Computed values

r2SCAN+rVV10 predicts that the reaction H* + H* → H2(g) (recombinative desorption) at two neighbouring top atoms (Ga-H and Ga-H) on H-covered GaN(0001), strained by +1.5% in its plane (θ(H) = 3/4, in-plane cell area 1.08 nm²) has a d(H–H) at the TS (bond formed) of 0.77 Å, a TS bond length of the shorter of the two Ga–H bonds that are cleaved of 2.47 Å, a TS bond length of the longer of the two Ga–H bonds that are cleaved of 2.48 Å and a lower bound on the imaginary vibrational wavenumber of the transition state of 356 cm⁻¹.

r2SCAN+rVV10 predicts that the reaction O-H* + PH3 → O-PH2* + H2 on amorphous Si$_{2}$N$_{2}$O functionalized with NH$_{2}$ at 1.7/nm², OH at 3.4/nm² and NH at 3.4/nm² (1.18 nm² periodic slab model) (remark: one patch of a glass that a learned potential made; the slab has a lower form) has a H-H separation at the saddle point (bond formed in the reaction) of 1.36 Å, a d$_{TS}$(P–O) of the bond formed in the reaction of 1.85 Å, a d$_{TS}$(O–H) of the bond cleaved in the reaction of 1.04 Å, a d$_{TS}$(P–H) of the bond cleaved in the reaction of 1.84 Å and a lower bound on the magnitude of the imaginary vibrational frequency at the transition state of 712 cm⁻¹.